First-principles data

BaCu2Al3 (space group Cmcm) by DFT (r2SCAN) -> mean imaginary part of the interband dielectric function from 800 to 2500 nm 30
titanium nickel carbide (Ti6NiC4) (space group Cmcm) by DFT (r2SCAN) -> mean imaginary part of the interband dielectric function from 800 to 2500 nm 38
Ba4Pd3Au intermetallic (space group Pmm2) by DFT (r2SCAN) -> mean imaginary part of the interband dielectric function from 800 to 2500 nm 16
ScRh6Ir (space group P4/mmm) by DFT (r2SCAN) -> mean imaginary part of the interband dielectric function from 800 to 2500 nm 80
lanthanum nickel iridium germanide (LaNiIrGe2) (space group P4/nmm) by DFT (r2SCAN) -> mean imaginary part of the interband dielectric function from 800 to 2500 nm 29
Sc3Ru3AsP2 (space group P-62m) by DFT (r2SCAN) -> mean imaginary part of the interband dielectric function from 800 to 2500 nm 15
MgFeRh2 (space group P4/mmm) by DFT (r2SCAN) -> mean imaginary part of the interband dielectric function from 800 to 2500 nm 18
indium titanium selenide (InTi3Se6) (space group P-3m1) by r2SCAN+rVV10 -> mean imaginary part of the interband dielectric function from 800 to 2500 nm 17
Ag4ZnAl2 intermetallic (space group R-3m) by DFT (r2SCAN) -> mean imaginary part of the interband dielectric function from 800 to 2500 nm 26
Ca2IrGa12 intermetallic (space group P4/mmm) by DFT (r2SCAN) -> mean imaginary part of the interband dielectric function from 800 to 2500 nm 35
lanthanum platinum aluminum boride (La2Pt6AlB) (space group I4mm) by DFT (r2SCAN) -> mean imaginary part of the interband dielectric function from 800 to 2500 nm 36
Ni8Bi8SI (space group P4) by DFT (r2SCAN) -> mean imaginary part of the interband dielectric function from 800 to 2500 nm 16